DFT results

compound  case  method  remark  electric quadrupole coupling constant C_Q of the O-17 nucleus [MHz]
InGaZnO4 in the amorphous state  O atom (bonded to 2 In and 2 Zn; 2.98 Å from the defect) at interstitial H (charge -1; as H on metal; nearest metals In at 1.9 Å, Zn at 2.1 Å, Ga at 2.1 Å, Zn at 2.3 Å and In at 3.1 Å)  LAK on r²SCAN geometries  such values missed their lab check; a learned potential made the glass; usually not the lowest form at this charge  1.80